Calculated properties

4H-CSi, Os_Si, 4H, charge +2, S=1, k-site Si, nearly C_3v-symmetric by HSE -> net spin on all the C atoms 0.45 electrons, net spin on all the Os atoms 1.20 electrons, net spin on all the Si atoms 0.35 electrons
C (Fd-3m), Mg on C's site next to O on C's site, charge -1, spin 1/2, about Cs symmetry by r²SCAN on HSE06 geometries -> net spin on all the C atoms 0.91 electrons, net spin on all the Mg atoms 0.01 electrons, net spin on all the O atoms 0.09 electrons